Computed values

We ran HSE06 + spin-orbit coupling on hole carriers in La3O14Sb3Zn2 [R-3m, #166] and found that its S (900 K, doping 1e+18 cm⁻³) is 752 uV/K, its S (900 K, doping 1e+19 cm⁻³) is 554 uV/K, its S (900 K, doping 1e+20 cm⁻³) is 356 uV/K and its S (900 K, doping 1e+21 cm⁻³) is 163 uV/K.
When holes in CdSe [P63mc] is calculated with HSE06 + spin-orbit coupling, the S (900 K, doping 1e+18 cm⁻³) is 649 uV/K, the S (900 K, doping 1e+19 cm⁻³) is 451 uV/K, the S (900 K, doping 1e+20 cm⁻³) is 257 uV/K and the S (900 K, doping 1e+21 cm⁻³) is 106 uV/K.
When electrons in DyIrSi3 [I4mm] is calculated with HSE06, the S (900 K, doping 1e+18 cm⁻³) is 5 uV/K, the S (900 K, doping 1e+19 cm⁻³) is 5 uV/K, the S (900 K, doping 1e+20 cm⁻³) is 5 uV/K and the S (900 K, doping 1e+21 cm⁻³) is 4 uV/K.
We ran r2SCAN + spin-orbit coupling on conduction-band electrons in AsRuV [F-43m, #216] (remark: The undoped crystal's own electrons and holes change the coefficient by 10 μV/K or more up to 10¹⁹ per cm³ at 600 K and up to 10²⁰ at 900 K, and the second set's often at heavier doping and lower temperature too. Those values hang on the gap, and on giving electrons and holes the same relaxation time. r2SCAN usually makes a gap too narrow. HSE06 gives these bands a gap of 1.08 eV) and found that its S (900 K, doping 1e+18 cm⁻³) is -39 uV/K, its S (900 K, doping 1e+19 cm⁻³) is -104 uV/K, its S (900 K, doping 1e+20 cm⁻³) is -296 uV/K and its S (900 K, doping 1e+21 cm⁻³) is -193 uV/K.
We ran r2SCAN + spin-orbit coupling on hole carriers in BCuHg2S4 [I-4, #82] (remark: The undoped crystal's own electrons and holes change the coefficient by 10 μV/K or more up to 10¹⁹ per cm³ at 600 K and up to 10²⁰ at 900 K, and the second set's often at heavier doping and lower temperature too. Those values, of which some even have their sign reversed, hang on the gap, and on giving electrons and holes the same relaxation time. r2SCAN usually makes a gap too narrow. HSE06 gives these bands a gap of 1.27 eV) and found that its S (900 K, doping 1e+18 cm⁻³) is -178 uV/K, its S (900 K, doping 1e+19 cm⁻³) is 104 uV/K, its S (900 K, doping 1e+20 cm⁻³) is 379 uV/K and its S (900 K, doping 1e+21 cm⁻³) is 205 uV/K.
When conduction-band electrons in ordered In0.5Ga0.5N [Pmc21, #26] is calculated with HSE06 + spin-orbit coupling, the S (900 K, doping 1e+18 cm⁻³) is -388 uV/K, the S (900 K, doping 1e+19 cm⁻³) is -201 uV/K and the S (900 K, doping 1e+20 cm⁻³) is -70 uV/K.
When electrons in Hf3SnO8 [P2] is calculated with HSE06 + spin-orbit coupling, the S (900 K, doping 1e+18 cm⁻³) is -662 uV/K, the S (900 K, doping 1e+19 cm⁻³) is -465 uV/K, the S (900 K, doping 1e+20 cm⁻³) is -272 uV/K and the S (900 K, doping 1e+21 cm⁻³) is -115 uV/K.
We ran HSE06 + spin-orbit coupling on conduction-band electrons in GeHf3O8 [I-42m, #121] and found that its S (900 K, doping 1e+18 cm⁻³) is -818 uV/K, its S (900 K, doping 1e+19 cm⁻³) is -620 uV/K, its S (900 K, doping 1e+20 cm⁻³) is -422 uV/K and its S (900 K, doping 1e+21 cm⁻³) is -227 uV/K.